With RPBE, we obtain for Be (space group P63/mmc) a density of states within about 0.2 eV of the Fermi level of 0.047 states/eV per atom.